DFT results

Formula; Space group; Case; Method; Remark; Classical (Franck-Condon) emission energy for radiative electron capture at charge +3 [eV]; Vertical optical transition energy for electron ionization at q = +2 [eV]
monoclinic HfO₂; P2₁/c, No. 14; iridium interstitial, spin magnetic moments of 0 and 1 μB in charge states +3 and +2, respectively; hybrid DFT (HSE06); "a lower electronic state was found; such energies were too low in their lab check"; 1.24; 5.67